Simulation summary

hybrid DFT (HSE06) gives GaAl3N4 [Cmcm] an E_form of -1.23 eV per atom.

DFT (r2SCAN) gives Gd3Si2O8Br [Ima2] an E_form of -3.39 eV per atom.